1. orthorhombic magnesium platinum oxide MgPt<sub>3</sub>O<sub>6</sub> in Cmmm, #65, Be at the Mg position, sublattice concentration 1/4: r2SCAN+rVV10 energy of substitution 2.37 eV
2. Cu2HgSnSeTe3 in Cm, As substituting for Se, 1 in 4: r²SCAN energy of substitution 0.77 eV
3. β-GaTe, Mg at the Te position, sublattice concentration 1/16: vdW-DF3-opt1 (remark: doubtful: it includes the strain energy of another functional's geometry) energy of substitution 1.83 eV
4. tetragonal F1 H2 K3 in I4/mmm, #139, Cl at the F position, sublattice concentration 1/9: PBEsol energy of substitution 1.64 eV
5. trigonal C3 N3 Nb5 W1 in P3m1, #156, B at the N position (site 2 of 3), sublattice concentration 1/12: PBEsol energy of substitution 2.33 eV
6. Heusler MgNi<sub>2</sub>Sb, Pd at the Ni position, sublattice concentration 1/16: r²SCAN energy of substitution -0.57 eV
7. tetragonal scandium palladium arsenide ScPd<sub>5</sub>As in P4/mmm, #123, Si at the As position, sublattice concentration 1/4: r2SCAN+rVV10+SOC energy of substitution -0.80 eV
8. monoclinic strontium platinum palladium arsenide SrPtPd<sub>2</sub>As in C2/m, #12, Y at the Sr position, sublattice concentration 1/6: PET-OMat-S (machine-learned potential) energy of substitution -0.70 eV
9. tetragonal lanthanum aluminum oxide La<sub>3</sub>Al<sub>2</sub>O<sub>7</sub> in I4/mmm, #139, In at the Al position, sublattice concentration 1/8: r2SCAN+rVV10 energy of substitution 5.31 eV
10. trigonal ordered Hf<sub>0.5</sub>Zr<sub>0.5</sub>S<sub>0.25</sub>Se<sub>1.75</sub> in P3m1, #156, Te at the Se position (site 2 of 7), sublattice concentration 1/28: HSE06+D3(BJ) (remark: doubtful: it includes the strain energy of another functional's geometry) energy of substitution 0.84 eV
11. tetragonal yttrium indium gallium nitride YIn<sub>6</sub>GaN<sub>8</sub> in P-42m, #111, Pb at the In position (site 3 of 3), sublattice concentration 1/12: r²SCAN energy of substitution 1.89 eV
12. anti-CdI2-type Ta<sub>2</sub>C, Sc at the Ta position, sublattice concentration 1/18: SCAN+rVV10 (remark: doubtful: it includes the strain energy of another functional's geometry) energy of substitution 0.40 eV
13. A15 Ti<sub>3</sub>Au, Ag at the Ti position, sublattice concentration 1/24: SOGGA (remark: doubtful: it includes the strain energy of another functional's geometry) energy of substitution 1.12 eV
14. hexagonal scandium rhodium phosphide ScRh<sub>6</sub>P<sub>4</sub> in P-6, #174, Pt at the Rh position (11-fold site), sublattice concentration 1/18: PBEsol energy of substitution 0.64 eV
15. cubic molybdenum copper selenide MoCu<sub>3</sub>Se<sub>4</sub> in P-43m, #215, P at the Se position, sublattice concentration 1/16: HSE06 energy of substitution -0.22 eV
16. rhombohedral BiFeO<sub>3</sub> in R3c, #161, Ni at the Fe position, sublattice concentration 1/6: PBEsol energy of substitution 1.42 eV
17. tetragonal Y-Sc-Zn compound Y<sub>2</sub>ScZn in P4mm, #99, Zr at the Y position (next to 1 Sc, 8 Y and 4 Zn), sublattice concentration 1/16: HSE06 energy of substitution 0.57 eV
18. monoclinic iridium copper oxide IrCu<sub>2</sub>O<sub>5</sub> in C2/c, #15, Se at the O position (2-fold site), sublattice concentration 1/30: PBEsol energy of substitution 3.05 eV
19. tetragonal Nb-Pd-Zn compound NbPd<sub>14</sub>Zn in P4/mmm, #123, Li at the Pd position (site 1 of 5), sublattice concentration 1/28: MACE-MPA-0 (machine-learned potential) energy of substitution -1.06 eV
20. tetragonal barium copper nitride Ba<sub>2</sub>CuN<sub>2</sub> in I4/mmm, #139, K at the Ba position, sublattice concentration 1/10: r2SCAN+SOC energy of substitution 2.16 eV
21. trigonal Mg-Y-Al compound MgYAl<sub>4</sub> in P-3m1, #164, Au at the Mg position, sublattice concentration 1/6: r²SCAN energy of substitution -0.14 eV
22. tetragonal Ag1 Cu2 Sb1 Te4 in I-42m, #121, Bi at the Te position, sublattice concentration 1/20: optB88-vdW (remark: doubtful: it includes the strain energy of another functional's geometry) energy of substitution 0.69 eV
23. tetragonal uranium nickel germanide UNi<sub>2</sub>Ge<sub>2</sub> in I4/mmm, #139, Nb at the U position, sublattice concentration 1/6: SevenNet-0 (machine-learned potential) energy of substitution 0.77 eV
24. Magnéli phase Ti<sub>6</sub>O<sub>11</sub>, Bi at the Ti position (site 5 of 6), sublattice concentration 1/12: BEEF-vdW (remark: doubtful: it includes the strain energy of another functional's geometry) energy of substitution 5.19 eV